Calculated properties

- PdRu3Zr4 (Pmmm): r2SCAN interband ε2 (3 eV) 16, interband ε2 (5 eV) 13
- NbPtCuZn (F-43m): r2SCAN interband ε2 (3 eV) 12, interband ε2 (5 eV) 10
- GaTaTiC (P-6m2): r2SCAN interband ε2 (3 eV) 16, interband ε2 (5 eV) 15
- CaBi (C2/m): r²SCAN+rVV10 interband ε2 (0.5 eV) 7.1, interband ε2 (0.75 eV) 6.2, interband ε2 (1 eV) 6.1, interband ε2 (1.25 eV) 9.5, interband ε2 (1.5 eV) 8.5, interband ε2 (2 eV) 16